With r²SCAN, we obtain for an In atom (neighbours O at 2.12, 2.14, 2.21 and 2.31 Å; H at 1.80 Å; nearest metal In at 3.14 Å; 1.8 Å from the defect) at an O vacancy holding one H (charge -1; as H on metal; the missing O was bonded to 2 In and 2 Zn; nearest metals In at 2.0 Å, Zn at 2.0 Å, In at 2.5 Å, Zn at 2.8 Å and Ga at 3.6 Å) in amorphous InGaZnO4 (remark: such values missed their lab check, which had only other elements; a learned potential made the glass; it may ionize in a larger cell; metals trap two of the electrons, and in HSE06 such forms are almost never as stable as charge +1) a quadrupole coupling constant C_Q of ¹¹⁵In of -301 MHz and a quadrupolar asymmetry parameter η_Q of 0.82.
Calculations on an In atom (bonded to 5 O; 3.81 Å from the defect) at an O vacancy holding one H (charge +1; as H on metal; the missing O was bonded to 1 Ga and 2 Zn; nearest metals Ga at 1.9 Å, Zn at 2.0 Å, Zn at 2.8 Å, Zn at 3.0 Å and Zn at 3.3 Å) in a-InGaZnO (In:Ga:Zn = 2:1:1) with r²SCAN (remark: such values missed their lab check, which had only other elements; a learned potential made the glass) yield a quadrupole coupling constant C_Q of ¹¹⁵In of 287 MHz and a quadrupolar asymmetry parameter η_Q of 0.73.